Computed values

crystal  space group  method  remark  excess enthalpy over a mechanical mixture of I4/mmm Ba<sub>3</sub>Hf<sub>2</sub>O<sub>7</sub> and I4/mmm Ba<sub>3</sub>Zr<sub>2</sub>O<sub>7</sub> [meV/atom]
ordered Ba<sub>3</sub>Hf<sub>1.5</sub>Zr<sub>0.5</sub>O<sub>7</sub>  Amm2, no. 38  r²SCAN  -  0.138
ordered Ba<sub>3</sub>Hf<sub>0.5</sub>Zr<sub>1.5</sub>O<sub>7</sub>  Amm2, no. 38  r²SCAN  -  0.129
Ba<sub>3</sub>HfZrO<sub>7</sub>  Cmcm, no. 63  r2SCANh  doubtful: it includes the strain energy of another functional's geometry  -0.200